DFT results

Calculations on WTaS4 (P-6m2) with r²SCAN (remark: doubtful: it includes the strain energy of another functional's geometry) yield a formation energy from the elements of -1.04 eV per atom.
With PBE, we obtain for MgCd2ZnO4 (P3m1) a formation energy from the elements of -1.48 eV per atom.